At the r²SCAN on HSE06 geometries level, an Au atom occupying a Si lattice site (AuSi) in 3C-silicon carbide (3C polytype, charge +2, spin 1/2, about C3v symmetry, nucleus: C with 4 Si at 1.88 to 1.89 Å, 6.38 Å from the atom with the most spin, mean of 3 alike) (remark: in a test radical the isotropic part was over 25% off the all-electron value) shows an isotropic ¹³C hyperfine coupling a of 9.13 MHz and an axial ¹³C hyperfine coupling b (A∥ = a + 2b) of 2.07 MHz.